Formula; Symmetry; Theory; Result; measured
Rh2CrAl; P4/mmm, #123; r²SCAN; max. atomic-sphere spin moment ms 3.06 μB; -
Sr2CoRuO6; C2/m, #12; r²SCAN+U; max. atomic-sphere spin moment ms 2.92 μB; -
RbBaUO4; I4mm, #107; r²SCAN+U; max. atomic-sphere spin moment ms 0.87 μB; -
Na4FeCl6F; F-43m, #216; r²SCAN+U+rVV10; max. atomic-sphere spin moment ms 4.11 μB; -
Cs2Ag2PuTe4; C2/m, #12; r²SCAN+rVV10; max. atomic-sphere spin moment ms 4.67 μB; -
U3Bi4; I-43d, #220; r²SCAN+rVV10; "max. atomic-sphere spin moment ms 2.57 μB; average spin splitting in the highest 1 eV of occupied states 0.023 eV; average spin splitting in the lowest 1 eV of unoccupied states 0.038 eV; maximum current spin polarization 22 %; stabilization energy of the best altermagnetic state over the best competing magnetic state 1.2 meV per magnetic atom"; ordered moment 2.31 μB (Th3P4 type, for U, U5-6 sites, net moment along [001])
K4Zn3PdF12; Im-3m; r²SCAN; max. atomic-sphere spin moment ms 1.39 μB; -
Rb2WBr2F4; I4/mmm, #139; r²SCAN+U+rVV10; max. atomic-sphere spin moment ms 0.88 μB; -
alpha-FeSO4; Cmcm; r²SCAN+U; max. atomic-sphere spin moment ms 3.46 μB; ordered moment 4.1 μB (CrVO4 type, for Fe)
EuMnOSe; Cmc21, #36; r²SCAN; "max. atomic-sphere spin moment ms 6.65 μB; stabilization energy of the best altermagnetic state over the best competing magnetic state -18 meV per magnetic atom"; -
Sc4FeIr; C2/c, #15; r²SCAN; max. atomic-sphere spin moment ms 2.04 μB; -
Ti3PdIn2; P4/mmm, #123; r²SCAN; max. atomic-sphere spin moment ms 1.10 μB; -